Simulation summary

We ran r2SCAN on GeSi10Sn (Pm) and found that its formation energy referenced to the P2/m phases of GeSi5 and SnSi5 is -0.402 meV atom⁻¹.